First-principles data

* HfTiPtS6 in Cm, No. 8: HISS calculated E_g (direct) 1.873 eV
* Cd3Zn2Se4Te in Imm2: PBE0-1/3 calculated E_g (direct) 2.439 eV